Simulation summary

Task: estimate the PET-OMAD-S (machine-learned potential) result for InAl4Sb5 (Imm2).
Answer: formation energy from the elements -0.1 eV per atom

Q: What does r²SCAN give for InRb$_{2}$CsBrCl$_{3}$ (Pm)?
A: The ε$_{∞}$ (isotropic average) is 2.739 and the directionally averaged long-wavelength refractive index is 1.655.

Q: What does vdW-DF2 give for ZnSiP$_{2}$ (Cm)?
A: The formation energy from the elements is -0.4 eV per atom.
In the lab, ZnSiP2 (I-42d) shows a formation enthalpy of -123.9 kJ/mol.

Q: What does HSE06 give for VRbTe$_{3}$ (C222$_{1}$) (remark: without LO-TO splitting)?
A: The top zone-centre optical mode is 316 1/cm.

Q: What does SCAN give for BaMg (Pm-3m)?
A: The average DOS within approximately ±0.2 eV of the Fermi level is 0.812 states/eV per atom and the average Fermi velocity is 5.262 10⁵ m/s.

Task: estimate the PBEsol result for Mg$_{2}$Rb$_{2}$PSb (P4mm).
Answer: theoretical lowest direct band-gap energy E$_{dir}$ 1.144 eV

Q: What does r²SCAN give for Al$_{2}$Ga$_{2}$Sr$_{2}$TeS$_{7}$ (Cm) (uniaxially strained by -1.2% along [100]) (remark: doubtful: two programs disagree under PBEsol)?
A: The longest S–neighbour distance in the first coordination sphere is 2.301 Å.

Task: estimate the r²SCAN result for Th$_{2}$NAsO (P3m1) (+0.5% (0001) biaxial strain).
Answer: static relative permittivity 25

Task: estimate the PBEsol result for CuCd$_{2}$Ti$_{6}$ (Fmmm) (uniaxial [010] strain of +2.25%, laterally clamped) (remark: without LO-TO splitting).
Answer: top zone-centre optical mode 271 1/cm

Task: estimate the PBEsol result for Li$_{2}$MgSiSe$_{4}$ (Pmn2$_{1}$) (remark: without LO-TO splitting).
Answer: top zone-centre optical mode 438 1/cm

Q: What does HSE06 give for AgMoFr$_{2}$I$_{6}$ (Fm$\bar{3}$m) (remark: without LO-TO splitting)?
A: The top zone-centre optical mode is 173 1/cm.

Q: What does PBEsol give for VSb2 (I4/mcm) (-3% biaxial strain in the (110) plane, other dimensions held) (remark: without LO-TO splitting)?
A: The top zone-centre optical mode is 286 1/cm.

Q: What does LDA give for TlInF2 (Imma)?
A: The formation energy from the elements is -1.8 eV per atom.

Task: estimate the r²SCAN result for HgNa$_{2}$SiS$_{3}$Te (Cm).
Answer: directionally averaged hole effective mass (harmonic mean) 1.033 m_e

Q: What does HSE06 give for paramontroseite VO2 (Pnma) (+1% biaxial strain in the (001) plane) (remark: doubtful)?
A: The theoretical band gap is 1.2 eV.
In experiments on unstrained VO2 (phase not stated), the band gap is 0.6 eV (approximate value).

Q: What does PBEsol give for Al$_{2}$ZnCuY (I4mm)?
A: The ρ(300 K) is 10 μΩ cm.